DFT results

Compound & Symmetry & Functional & Remark & Formation enthalpy [eV atom⁻¹] \\
\hline
Cs2CdSe2O6 & R-3m & PBE & - & -1.28 \\
V2Te3 & R-3 & optB86b-vdW & doubtful: it includes the strain energy of another functional's geometry & -0.28 \\
monoclinic Al$_{2}$B$_{4}$N$_{5}$P & Cm, no. 8 & LDA & - & -0.88 \\
tetragonal LiAgCl$_{2}$ & P4/mmm, no. 123 & PBE & - & -1.15 \\